According to RPBE on rescaled PBEsol geometries, the loosely packed step along the [11-2] direction on the (111) facet of NiSi2 (CaF2-type, unreconstructed vicinal (132), 7.6 Å wide terraces terminated by a complete Si-Ni-Si trilayer, stoichiometric monolayer-high step, lowest-energy edge (PBEsol, midpoint of the chemical potential range), least coordinated atom Si (CN = 5)) (remark: the same calculation in r2SCAN+rVV10 missed its lab check) has an energy to form one repeat length of step edge of 928 meV and a step line energy of 138.4 meV/Å. At the transition-state theory on rev-vdW-DF2//r²SCAN+rVV10 level, the reaction O-H* + SiH2(NEt2)2 → O-SiH(NEt2)2* + H2 (SiH2(NEt2)2 = bis(diethylamino)silane) on amorphous SiO2 with 4.1×10¹⁴ OH/cm² (1.45 nm² periodic slab, gas held at 10 Pa) (remark: this method missed its lab check on sticking probabilities; one patch of a glass that a learned potential made; the adsorbed and transition states count from slightly different forms of the surface; the slab has a lower form; with estimated vibrations) shows a log10 of the net turnover frequency in s⁻¹ at 150 °C, neglecting competing reactions of -7.8, a log10 of the net turnover frequency in s⁻¹ at 250 °C, neglecting competing reactions of -7.1, a log10 of the net turnover frequency in s⁻¹ at 350 °C, neglecting competing reactions of -6.6 and a log10 of the net turnover frequency in s⁻¹ at 450 °C, neglecting competing reactions of -6.3. At the GGA-PBEsol level, polar orthorhombic (Pca21) ZrO2 with Gd on 6.25% of the cation sites, Ga on 6.25% of the cation sites and compensating vacancies on 3.12% of the O sites (stress-free, one quasi-random Zr28Gd2Ga2O62 cell, single domain, axis 1 the long one and 3 along the polarization as counted from fluorite) (remark: not checked against measurements; uncertain, as one strain is very soft) shows a d31 piezoelectric coefficient of 6.2 pm/V, a d32 piezoelectric coefficient of -7.8 pm/V, a d15 piezoelectric coefficient of 7.2 pm/V and a d24 piezoelectric coefficient of 16.8 pm/V. At the RPBE level, adsorbed Sn cluster of size n = 5 on Ti(0001) (lowest-energy structure found, unreacted with the surface) (remark: the same calculation in r2SCAN+rVV10 missed its lab check; the slab's magnetism may be an artefact) shows an island binding energy per atom with respect to well-separated adatoms (> 0 if bound) of 0.01 eV, an adatom detachment energy (one atom, final state an isolated adatom) of -0.02 eV, a binding energy per atom relative to free atoms (positive = bound) of 3.79 eV and a fragmentation energy into adsorbed clusters of 3 and 2 atoms of -0.12 eV. At the r²SCAN with semicore states level, a Zn atom (bonded to 5 O at 1.96 to 2.42 Å) in amorphous InGaZnO_x (In/Ga/Zn molar ratio 1/3/2) (non-defective cell, melt-quench realization 3) (remark: such values missed their lab check; a learned potential made the glass) shows a ⁶⁷Zn NQCC (C_Q) of 19.4 MHz. At the rev-vdW-DF2 level, the SiH4* + I* -> SiH3* + HI* step on the Si-terminated tetragonal MoSi2(112) slab shows a Si–H distance in the transition state, breaking bond of 1.88 Å, a H-I bond length in the transition state (forming bond) of 1.94 Å, an abs(ν_imag) at the TS, rigid slab of 582 cm-1, a Bader charge on the adsorbate in the transition state (net) of -0.16 e and a zero-point energy correction to the forward activation energy of -0.11 eV. According to HSE, the N_{O}–Vac_{Zn} center in ZnGaInO4 [P2/m] (Ga and Zn ordered in rows, charge -2, spin 1/2, on the O site with 2 Ga and 2 Zn at a mean 2.03 Å, about Cs symmetry, nucleus: O with 1 Zn at 2.13 Å and 3 In at 2.14 Å, 2.9 Å from the atom with the most spin) has a p contribution to the site's PAW-sphere spin magnetisation of 0.012 electrons. At the ωB97M-V/C-PCM//B3LYP-D4 with no outer waters and a literature proton hydration energy level, [TaF2(OH)3(H2O)] = [TaF2(OH)4]⁻ + H⁺ in aqueous solution (remark: the same calculation in ωB97M-V/SMD missed its lab check) shows a pK_a at 25 °C of 1.7. At the HSE level, a regular Al-O bond near the interface of amorphous Al2O3 on β-Ga2O3(-201) (1.7 Å into the amorphous Al2O3 from interface 1, total charge 0, reaction: among the atoms of Al-O + H2, a step that breaks Al-O and forms Al-H) (remark: one path at one site in one model; an end point may not be fully relaxed; not checked against measurements) shows a FS energy referenced to the separated reactants, neutral site and gas-phase H2 of 2.16 eV. According to B3LYP-D4/C-PCM, the reaction in which the F⁻ anion in water splits the Si–N bond of Si(OH)-NH at one vertex of a Si4(NH)6 cage mimicking silicon nitride (all other vertices bearing H) (with 3 extra explicit water molecules and 1 M etchant, via an associative route) (remark: this method missed its lab check; ωB97M-V's Si-N barriers are far below those from measured etch rates) has a Gibbs energy change at 25 °C on going from the structure at the foot of the ωB97M-V barrier to the one at its top of 51.1 kJ/mol. At the r²SCAN-D4//PBE0-D3(BJ) level, the gas-phase reaction AlH2(NH2) → AlH + NH3 (remark: not checked against measurements) shows an enthalpy of reaction at 298 K of 235.3 kJ/mol. According to optB88-vdW//rev-vdW-DF2, the transformation of surface-bound Ta(NH)Cl2 into surface-bound Ta(HCl)NCl on the nitrogen-terminated (10-11) face of epsilon-TaN (remark: the same calculation in rev-vdW-DF2 missed its lab check; only an estimate, as no saddle converged; further bonds break past the saddle) has a forward barrier Ea,fwd, referenced to the adsorbed reactant of 2.59 eV.